Calculated properties

Crystal & System & Theory & Remark & Activation energy from the adsorbed state [eV] & E$_{TS}$ (relative to separated reactants) [eV] & Reverse barrier from the adsorbed products [eV] \\
\hline
SiO$_{2}$(101) surface in the α-cristobalite phase with a silanol number of 4.9 OH/nm² (single silanols) & etch step (*CH2)SiF3 + HF(g) → *CH3 + SiF4(g) (HF breaking the last Si-C back bond), A$_{cell}$ = 1.63 nm² & HSE06-D3(BJ)//r2SCAN+rVV10 with a ωB97M-V cluster correction & r2SCAN+rVV10 missed its lab check on barriers & 2.04 & 1.46 & 2.67 \\